DFT results

RPBE run on TiSi₂ (Fddd), iridium-for-silicon substitution, cell axes in order of increasing length a, b, c (remark: not checked against measurements) finished: ΔEf relative to the most stable Ir site (Ti-rich limit set by E_f = 0 for a native defect) = 0.00 eV, ΔEf relative to the most stable Ir site (Si-rich limit set by E_f = 0 for a native defect) = 4.43 eV, ΔEf relative to the most stable Ir site (midpoint chemical potentials) = 1.90 eV
RPBE run on CoSi₂ (Fm-3m), iridium-for-cobalt substitution (remark: not checked against measurements) finished: ΔEf relative to the most stable Ir site (Co-rich limit set by E_f = 0 for a native defect) = 0.00 eV, ΔEf relative to the most stable Ir site (Si-rich limit set by E_f = 0 for a native defect) = 0.00 eV, ΔEf relative to the most stable Ir site (midpoint chemical potentials) = 0.00 eV
DFT-r2SCAN run on RuAl (Pm-3m), Ir on Ru's site (remark: not checked against measurements) finished: ΔEf relative to the most stable Ir site (Ru-rich limit set by E_f = 0 for a native defect) = 0.00 eV, ΔEf relative to the most stable Ir site (Al-rich limit set by E_f = 0 for a native defect) = 0.00 eV, ΔEf relative to the most stable Ir site (midpoint chemical potentials) = 0.00 eV
RPBE run on NiAl (Pm-3m), Ir on Ni's site (remark: not checked against measurements) finished: ΔEf relative to the most stable Ir site (Ni-rich limit set by E_f = 0 for a native defect) = 0.00 eV, ΔEf relative to the most stable Ir site (Al-rich limit set by E_f = 0 for a native defect) = 0.00 eV, ΔEf relative to the most stable Ir site (midpoint chemical potentials) = 0.00 eV
RPBE run on Al3Sc (Pm-3m), Ir on Al's site (remark: not checked against measurements) finished: ΔEf relative to the most stable Ir site (Al-rich limit set by E_f = 0 for a native defect) = 0.00 eV, ΔEf relative to the most stable Ir site (Sc-rich limit set by E_f = 0 for a native defect) = 0.00 eV, ΔEf relative to the most stable Ir site (midpoint chemical potentials) = 0.00 eV
DFT-r2SCAN run on CuAl₂ (I4/mcm), iridium-for-copper substitution (remark: not checked against measurements) finished: ΔEf relative to the most stable Ir site (Cu-rich limit set by E_f = 0 for a native defect) = 0.00 eV, ΔEf relative to the most stable Ir site (Al-rich limit set by E_f = 0 for a native defect) = 0.00 eV, ΔEf relative to the most stable Ir site (midpoint chemical potentials) = 0.00 eV